First-principles data

According to GGA-PBEsol, a neutral Pd vacancy (V_Pd) in barium palladium bismuth antimonide (BaPdBiSb) (space group P21/m) (32-atom cell) has a mean outward shift of the defect site's first shell of neighbours of -0.083 Å and a largest shift of a host atom of 0.110 Å.
At the HISS level, the (10-10) surface of PdNiCu2 intermetallic (space group R-3m) (5.2 Å film) (remark: doubtful: it includes the strain energy of another functional's geometry) shows a surface energy of 1.36 J/m².
According to r2SCAN meta-GGA, palladium silicide (Pd2Si) (space group P31m) has a density of states within about 0.4 eV of the Fermi level of 0.201 states/eV per atom.
According to r2SCAN meta-GGA, the pyrite-type LiO2(0 0 1) surface (12.0 Å film) has a mean distance to the nearest neighbour of 1.552 Å, a distance between the film's outermost nuclei of 9.593 Å and a shortest distance between two atoms of 1.306 Å.
According to GGA-PBEsol, MgSc3N (space group Pm-3m) has a density of states within about 0.4 eV of the Fermi level of 0.930 states/eV per atom.
At the PET-OMat-S (machine-learned potential) level, Nb3Ir5 intermetallic (space group Amm2) shows a formation energy of -0.52 eV per atom.
At the DFT-LDA level, the (0 0 1) surface of YNi2Zn4 intermetallic (space group P42/mnm) (4.0 Å film) (remark: doubtful: it includes the strain energy of another functional's geometry) shows a surface energy of 2.00 J/m².
At the GGA-PBEsol level, Co6Al3Ga5 intermetallic (space group Pm) shows a density of states within about 0.4 eV of the Fermi level of 0.723 states/eV per atom and an energy of mixing from Co3Ga4 and Co3Al4 in the R-3m structure of -9.474 meV/atom.